Ni8 Pt1 Si3 (P1) (near configuration) was studied in DFT (r2SCAN), where its near-Fermi-level density of states (DOS, window half-width ≈ 0.4 eV) equals 0.684 states/eV per atom.

A substitutional Sb impurity at the Ge site (Sb_Ge) in Bi1 C2 Ge1 Hf4 (P-6m2) (on 1 of 4 sublattice sites) was studied in r²SCAN+D3(BJ)-ATM+SOC, where its near-Fermi-level density of states (DOS, window half-width ≈ 0.4 eV) equals 0.415 states/eV per atom.

Within rVV10, Ag5 Bi1 Mg4 (P4/mmm) (remark: doubtful) is found to have a near-Fermi-level density of states (DOS, window half-width ≈ 0.4 eV) of 0.278 states/eV per atom.

ordered YHf0.5Zr0.5N2 (P2/m) was studied in DFT (r2SCAN) (remark: doubtful), where its near-Fermi-level density of states (DOS, window half-width ≈ 0.4 eV) equals 0.262 states/eV per atom.

Within hybrid DFT (HSE06), La1 S1 Se1 Y1 (R3m) is found to have a near-Fermi-level density of states (DOS, window half-width ≈ 0.4 eV) of 0.348 states/eV per atom.

A neutral Ta monovacancy (v_Ta) (site 2 of 3) in C6 Hf2 Ta3 V1 (P3m1) (48 atoms/cell) was studied in DFT-PBEsol, where its near-Fermi-level density of states (DOS, window half-width ≈ 0.4 eV) equals 0.287 states/eV per atom.

V4GaSiN2 (P-6m2) was studied in DFT-PBEsol, where its near-Fermi-level density of states (DOS, window half-width ≈ 0.4 eV) equals 0.754 states/eV per atom.

Within DFT (r2SCAN), Bi1 Ir1 Y1 (P31m) is found to have a near-Fermi-level density of states (DOS, window half-width ≈ 0.4 eV) of 0.453 states/eV per atom.

Within r²SCAN+rVV10, CaMg6Y2 (P-31m) is found to have a near-Fermi-level density of states (DOS, window half-width ≈ 0.4 eV) of 0.804 states/eV per atom.

Within BEEF-vdW, a substitutional Li impurity at the vanadium site (Li_V) in AlB2-type VB2 (on 1 of 8 sublattice sites) is found to have a near-Fermi-level density of states (DOS, window half-width ≈ 0.4 eV) of 0.326 states/eV per atom.

Within MS0, a substitutional Ir impurity at the Co site (Ir_Co) in Co1 Mg1 Ru1 Ta1 (F-43m) (on 1 of 8 sublattice sites) is found to have a near-Fermi-level density of states (DOS, window half-width ≈ 0.4 eV) of 0.244 states/eV per atom.

Within hybrid DFT (HSE06), Ba1 La1 Si2 Zn2 (P-3m1) is found to have a near-Fermi-level density of states (DOS, window half-width ≈ 0.4 eV) of 0.429 states/eV per atom.